We ran DFT-LDA on zinc-blende HgSe (space group F4̄3m) (+2.4% biaxial strain in (111), no Poisson relaxation) and found that its strain energy is 12.40 meV/atom and its avg. in-plane stress (+ = tension) is 2.793 GPa.

When TiMo₂ (space group Fmmm) (uniaxial [010] strain of +2%, laterally clamped) is calculated with GGA-PBE, the average nearest-neighbor distance is 2.690 Å, the minimum first-shell coordination distance d_min of Ti is 2.740 Å and the d_max from Ti to its first coordination shell is 2.813 Å.

When Zn3CdSnSiO8 (space group R3m) is calculated with GGA-PBE, the electron band mass is 0.23 m0.

We ran r2SCAN meta-GGA on BaHg₃ (space group Pm3̄m) and found that its density of states N(E) averaged over approximately EF ± 0.2 eV is 0.854 states/eV per atom.

We ran rev-vdW-DF2 on an isolated sheet of PTeAsSe₂ (remark: doubtful: the gap is so narrow that the bands may be crossed or inverted) and found that its calculated E_gap is 0.05 eV.

We ran LAK on Cd₄Zn₂SSe₅ (space group P3m1) ((0001) biaxial strain, ε = -1.5%) and found that its reciprocal of the direction-averaged inverse hole effective mass is 0.432 m0.

When CSi₃O₈ (space group Fmm2) is calculated with GGA-PBEsol, the calculated E_gap is 5.41 eV.

When ordered InP₀.₂₅As₀.₅Sb₀.₂₅ (space group Cm) is calculated with GGA-PBE, the mean atomic volume is 30.9 Å^3/atom.